First-principles data

rhombohedral MnGeTe3 (R-3, no. 148), magnetic ordering: ferromagnetic by rev-vdW-DF2 => ΔEf -0.08 eV per atom
tetragonal HfTa4W5 (P4/mmm, no. 123) by DFT (r2SCAN) => ΔEf -0.03 eV per atom
Mg2GePbP4 (I-4) by DFT (r2SCAN) => ΔEf -0.30 eV per atom
trigonal CsCdIrCl6 (P312, no. 149) by DFT (r2SCAN) => ΔEf -1.28 eV per atom